the reactant complex of the gas-phase ligand exchange MoHCp(CO)3 + Al(CH3)3 → MoH(CH3)(CO)3 + Al(CH3)2Cp (spin-zero state) was studied in ωB97X-D3(BJ), where its r_Mo–C (bond cleaved in the reaction) equals 2.30 Å, its MBO of the Mo–C bond that breaks in the reaction equals 2.13, its r_Al–C (bond cleaved in the reaction) equals 1.97 Å, its MBO of the Al–C bond that breaks in the reaction equals 1.06, its Mo-C bond distance (bond that forms during the reaction) equals 4.07 Å and its molybdenum-carbon bond order from Mayer analysis for the bond that the reaction forms equals 0.00.